DFT results

## ScTi2Co3 in P4/mmm
PBEsol results
V/N: 13.4 Å3/atom

## Na2NiO2 in Cmc2_1
r²SCAN+U results
computed minimum direct band gap: 2.67 eV